{"formula": "freestanding HfO₂ membrane with (100) faces and 6 cation layers, derived from the polar oIII polymorph (Pca2_1)", "case": "2 Al_Hf (top cation layer) + 1 V_O per 1×2 cell, cell area 51 Å², clean slab, polar axis ∥ [001]", "xc": "r2SCAN on r2SCAN+rVV10 geometries", "remark": "not checked against measurements; the doped film is only metastable", "solution energy (taking up corundum and giving off monoclinic HfO2) [eV per Al]": -0.029, "change on doping in the vacuum-level step (face near the dopants minus far face) [eV]": 0.45}